At the r2SCAN+rVV10 level, the Cu_Rh defect (14-fold site) in Rh₃NiAl₄ (space group P4/mmm) (substitution level 1/12) shows a N(E) within ~0.4 eV of E_F of 0.334 states/eV per atom.

At the OFR2 level, YSc₂Zn (space group P4mm) shows a N(E) within ~0.4 eV of E_F of 1.360 states/eV per atom.

At the r2SCAN level, the As_Ge defect in ordered Hf₀.₅Ti₄.₅Ge₃ (space group P312) (substitution level 1/12) shows a N(E) within ~0.4 eV of E_F of 0.694 states/eV per atom.

At the EV93 level, the Bᵢ[0] defect in CuIn (space group P6₃/mmc) (24-atom simulation cell) (remark: doubtful) shows a N(E) within ~0.4 eV of E_F of 0.337 states/eV per atom.

According to rVV10, the v_Zr[0] defect in ZrSnS₃Se (space group Cm) (36-atom simulation cell) has a N(E) within ~0.4 eV of E_F of 0.222 states/eV per atom.

At the r2SCAN+rVV10 level, NbMo3Se6Te2 (space group P3m1) shows a N(E) within ~0.4 eV of E_F of 0.250 states/eV per atom.

At the MS0 level, N substituting for C (site 4 of 8) in Nb3Si5C8 (space group P3m1) (12.5% N) shows a N(E) within ~0.4 eV of E_F of 0.395 states/eV per atom.

According to LDA, a sheet of NbPtSeSTe2 has a N(E) within ~0.4 eV of E_F of 0.501 states/eV per atom and an E_mix (reference: NbPtSe₂Te₂ and NbPtS₂Te₂ sheets of the same type) of 4.554 meV/atom.

At the vdW-DF2 level, the v_In[0] defect (11-fold site) in ZrIrIn₅ (space group P4/mmm) (28-atom simulation cell) shows a N(E) within ~0.4 eV of E_F of 0.423 states/eV per atom.

According to TPSS, the N_C defect (next to 6 Ta) in ordered Ta₀.₅Nb₀.₅C (space group R3̄m) (6.25% N doping) has a N(E) within ~0.4 eV of E_F of 0.330 states/eV per atom.

According to r2SCAN+rVV10, Fe₆Ga₂B (space group P31m) has a N(E) within ~0.4 eV of E_F of 0.491 states/eV per atom, a spin polarisation of the electronic states near the Fermi level of -57.63 % and a highest spin moment of any atom of 2.748 μB.

At the LDA level, CoAl₅ (space group I4/mcm) shows a N(E) within ~0.4 eV of E_F of 0.333 states/eV per atom.

At the PBEsol level, the Ca_La[0] defect in CaLa₂CoO₆ (space group R3̄) (30-atom simulation cell) shows a N(E) within ~0.4 eV of E_F of 0.398 states/eV per atom, a spin polarisation of the electronic states near the Fermi level of -92.57 %, a net μ_spin per cell of 4 μB and a highest spin moment of any atom of 1.054 μB.

According to HSE06, Mn substituting for Nb in A15 Nb3Si (space group Pm-3n) (1 in 24) has a N(E) within ~0.4 eV of E_F of 0.810 states/eV per atom.

At the LDA level, the v_Ag[0] defect (next to 8 Ag, 1 Mg and 3 Y) in MgYAg₆ (space group C2/m) (32-atom simulation cell) shows a N(E) within ~0.4 eV of E_F of 0.408 states/eV per atom.

At the HSE06 level, the v_Zr[0] defect (site 1 of 5) in ScZr₁₂Al₃ (space group P4/mmm) (32-atom simulation cell) shows a N(E) within ~0.4 eV of E_F of 0.847 states/eV per atom.

According to HSE06, the Ag_Mg defect (12-fold site) in anticotunnite Mg₂Si (substitution level 1/16) has a N(E) within ~0.4 eV of E_F of 0.191 states/eV per atom.

At the PBEsol level, Sn substituting for Ga in Ti2GaN (space group P63/mmc) (1 in 8) shows a N(E) within ~0.4 eV of E_F of 0.444 states/eV per atom.

According to PBEsol, the Au_Rh defect (site 1 of 2) in IrRh₃ (space group I4/mmm) (substitution level 1/24) has a N(E) within ~0.4 eV of E_F of 1.182 states/eV per atom.

At the HSE06 level, the v_In[0] defect (site 2 of 8) in In₈N₅P₃ (space group Pm) (32-atom simulation cell) (remark: doubtful: a label or description may not fit the structure that was computed) shows a N(E) within ~0.4 eV of E_F of 0.095 states/eV per atom.

At the HSE12 level, TiNi₃Ge₂ (space group P6₃/mmc) shows a N(E) within ~0.4 eV of E_F of 0.427 states/eV per atom.

According to r2SCAN, Y₂Sc₂CSb₂ (space group I4/mmm) has a N(E) within ~0.4 eV of E_F of 0.700 states/eV per atom.

According to GAM, the Si_C defect in gamma-MoC (substitution level 1/18) has a N(E) within ~0.4 eV of E_F of 0.265 states/eV per atom.

At the r2SCAN level, Ta₄Cu₃ (space group P6/mmm) shows a N(E) within ~0.4 eV of E_F of 0.774 states/eV per atom, a G_VRH of 94.22 GPa, an isotropic Young's modulus in the Voigt–Reuss–Hill (VRH) scheme of 244.3 GPa, an elastic stiffness c11 of 333.3 GPa, an elastic stiffness c12 of 149.6 GPa and an elastic stiffness c13 of 109.3 GPa.